- LiFeAs2O7 (C2, No. 5): r2SCAN+U net moment 0.00 μB per atom